Computed values

* ilmenite-type CdSnO₃, Fe atom occupying a Sn lattice site (FeSn), 1/8 substitution: mBJ net spin moment of the cell 2 μB, largest spin moment on one atom 1.722 μB
* LaFe₃Ge₂ (P6₃/mmc, #194), neutral interstitial N atom (Nᵢ), 36 atoms per supercell: r2SCAN+rVV10 (remark: doubtful) net spin moment of the cell 41.9 μB
* Ge₂Si (P31m, #157), Mn atom occupying a Si lattice site (MnSi), 1/12 substitution: DFT (r2SCAN) (remark: doubtful: the moment doesn't fit the electron count, so bands are partly filled on this k-mesh) net spin moment of the cell 3.5 μB, largest spin moment on one atom 3.727 μB
* monoclinic Ba₂TiO₄, Br atom occupying an O lattice site (BrO) (site 1 of 4), 1/16 substitution: DFT (PBEsol) net spin moment of the cell 1 μB, largest spin moment on one atom 0.347 μB
* FeZrBr6 (C2/m), Te substituting for Br (site 2 of 2), 1 in 24: optB88-vdW+U net spin moment of the cell 1.001 μB
* Rb₂OsF₂Br₄ (C2/m, #12), Ta atom occupying an Os lattice site (TaOs), 1/4 substitution: MS-PBEl (remark: doubtful: the moment doesn't fit the electron count, so bands are partly filled on this k-mesh) net spin moment of the cell 6.62 μB, largest spin moment on one atom 1.567 μB
* Cu₂MoCl₆, neutral missing Cl atom (VCl) in a sheet, 36 atoms per supercell: WC net spin moment of the cell 9 μB, largest spin moment on one atom 2.002 μB
* FrSrF₃ (Pm-3m, #221), neutral missing F atom (VF), 35 atoms per supercell: r2SCAN+D4 net spin moment of the cell 1 μB, largest spin moment on one atom 0.028 μB